First-principles data

DFT-PBEsol run on In3B2PAs4 (Imm2), (100) surface, 7.6 Å film finished: N(E) within ~0.2 eV of E_F = 0.137 states/eV per atom
DFT-PBEsol run on MnAlSi (P4/nmm), (001) surface, 17.1 Å film finished: N(E) within ~0.2 eV of E_F = 0.640 states/eV per atom, spin polarisation of the electronic states near the Fermi level = -36.57 %, maximum spin magnetic moment on a single atom = 1.630 μB
DFT-PBEsol run on Y3Pd2Al(1 1 0) surface (P4/mmm), film thickness 7.3 Å finished: N(E) within ~0.2 eV of E_F = 0.621 states/eV per atom
r²SCAN+SOC run on La3RhPt2Sn3 (P-62m) finished: N(E) within ~0.2 eV of E_F = 0.328 states/eV per atom
DFT-HSE06 run on Sc6Al2O (Fm-3m), (111) surface, 5.1 Å film finished: N(E) within ~0.2 eV of E_F = 1.013 states/eV per atom
DFT-r2SCAN run on NbIr(1 0 1) surface (P4/mmm), film thickness 11.4 Å (remark: doubtful: the cells may differ in a second way, such as a distortion that only some of them made, so their differences needn't come from the stated change) finished: N(E) within ~0.2 eV of E_F = 0.592 states/eV per atom
HSE12 run on Y6MnSn2, (10-10)-oriented slab, about 14 Å thick, orientation given in the ordered crystal's axes, with lead in place of the outermost tin finished: N(E) within ~0.2 eV of E_F = 0.347 states/eV per atom, spin polarisation of the electronic states near the Fermi level = 38.49 %, maximum spin magnetic moment on a single atom = 4.183 μB
HISS run on YFe4As2(1 0 0) surface (P4_2/mnm), film thickness 10.7 Å finished: N(E) within ~0.2 eV of E_F = 0.221 states/eV per atom, spin polarisation of the electronic states near the Fermi level = -12.05 %, maximum spin magnetic moment on a single atom = 2.943 μB
DFT-PBEsol run on ZrMoGe (Pnma), (001) surface, 12.4 Å film finished: N(E) within ~0.2 eV of E_F = 0.578 states/eV per atom
DFT (LDA) run on aluminum diboride (AlB2), (10-11)-oriented slab, roughly 10 Å in thickness, outermost Al sites occupied by Ti finished: N(E) within ~0.2 eV of E_F = 0.419 states/eV per atom
DFT (LDA) run on HfPdNiAl(11-20) surface (P-6m2), film thickness 10.4 Å finished: N(E) within ~0.2 eV of E_F = 0.660 states/eV per atom
vdW-DF-cx run on MgSc2B6 (P6/mmm) finished: N(E) within ~0.2 eV of E_F = 0.233 states/eV per atom
DFT-r2SCAN run on LaPtAs (I41md), (110) surface, 4.5 Å film finished: N(E) within ~0.2 eV of E_F = 0.537 states/eV per atom
DFT-r2SCAN run on NiB4(11-20) surface (R-3m), film thickness 5.8 Å finished: N(E) within ~0.2 eV of E_F = 0.121 states/eV per atom
DFT-r2SCAN run on Pt3GeBi5 (P31m), (10-10) surface, 17.1 Å film (remark: doubtful) finished: N(E) within ~0.2 eV of E_F = 0.376 states/eV per atom
vdW-DF3-opt2 run on Sc6FeZn5(0 0 1) surface (Immm), film thickness 20.6 Å finished: N(E) within ~0.2 eV of E_F = 0.788 states/eV per atom
DFT-HSE06 run on Pt3Al2 (P63/mmc), (0001) surface, 13.0 Å film finished: N(E) within ~0.2 eV of E_F = 0.265 states/eV per atom
DFT-PBEsol run on Nb8W(1 1 0) surface (I4/mmm), film thickness 6.9 Å finished: N(E) within ~0.2 eV of E_F = 1.144 states/eV per atom
DFT-PBEsol run on DyTiGe, (001)-oriented slab, roughly 8 Å in thickness, outermost Dy sites occupied by Lu finished: N(E) within ~0.2 eV of E_F = 0.765 states/eV per atom
DFT-PBEsol run on TaNi5(1 0 0) surface (Cmmm), film thickness 5.4 Å finished: N(E) within ~0.2 eV of E_F = 1.135 states/eV per atom
DFT-r2SCAN run on PtAuAg2(11-20) surface (P-6m2), film thickness 4.2 Å (remark: doubtful) finished: N(E) within ~0.2 eV of E_F = 0.553 states/eV per atom
vdW-DF-cx run on Al2VO5 (Cmcm), (001) surface, 14.3 Å film finished: N(E) within ~0.2 eV of E_F = 0.199 states/eV per atom, spin polarisation of the electronic states near the Fermi level = 100 %, maximum spin magnetic moment on a single atom = 1.057 μB
PBEsol+D3(BJ) run on Au3GeSb(0 1 0) surface (P-1), film thickness 12.4 Å finished: N(E) within ~0.2 eV of E_F = 0.379 states/eV per atom
r²SCAN+rVV10 run on Al5Si (P-62m), (10-10) surface, 12.7 Å film (remark: doubtful) finished: N(E) within ~0.2 eV of E_F = 0.398 states/eV per atom
DFT-r2SCAN run on In3Te(11-20) surface (R-3m), film thickness 8.2 Å finished: N(E) within ~0.2 eV of E_F = 0.361 states/eV per atom
DFT-PBEsol run on Ca4Mg (I4/m) finished: N(E) within ~0.2 eV of E_F = 1.205 states/eV per atom, polycrystalline shear modulus in the Voigt-Reuss-Hill approximation = 7.52 GPa, isotropic Young's modulus in the Voigt–Reuss–Hill (VRH) scheme = 20.10 GPa, C11 = 31.29 GPa, C12 = 12.87 GPa, C13 = 16.30 GPa
DFT-HSE06 run on Sc2FePt(1 1 0) surface (P4/mmm), film thickness 9.0 Å finished: N(E) within ~0.2 eV of E_F = 0.379 states/eV per atom, spin polarisation of the electronic states near the Fermi level = 35.26 %, maximum spin magnetic moment on a single atom = 3.188 μB
HSE12 run on Sc5Ag4Al(1 1 0) surface (P4/mmm), film thickness 4.8 Å finished: N(E) within ~0.2 eV of E_F = 0.650 states/eV per atom
r²SCAN+rVV10 run on TiCuAl(11-20) surface (P-6m2), film thickness 10.5 Å finished: N(E) within ~0.2 eV of E_F = 0.890 states/eV per atom
DFT-r2SCAN run on Au2SnBi, (001)-oriented slab, t_film ≈ 8 Å, surface ∥ parent {10-10}_hex finished: N(E) within ~0.2 eV of E_F = 0.363 states/eV per atom
DFT-r2SCAN run on La3Co (Pnma), (001) surface, 13.0 Å film finished: N(E) within ~0.2 eV of E_F = 1.145 states/eV per atom
DFT-PBEsol run on TaIr2Ga(1 0 0) surface (I4/mmm), film thickness 4.0 Å finished: N(E) within ~0.2 eV of E_F = 0.953 states/eV per atom